{"formula": "PbSnCo₄Mn₂", "sg": "P4/mmm, no. 123", "xc": "r2SCAN+rVV10", "atomic volume [Å^3/atom]": 13.4}